DFT results

- amorphous InGaZnO₄ with a low mass density of 5.24 g cm⁻³, O atom (bonded to 1 Ga and 2 Zn at 1.81 to 1.95 Å), pristine, quenched model 5: r²SCAN (remark: such values missed their lab check; a learned potential made the glass; the sign means little, as η is near 1) quadrupole coupling C_Q of ¹⁷O 4.05 MHz, field-gradient asymmetry η 0.94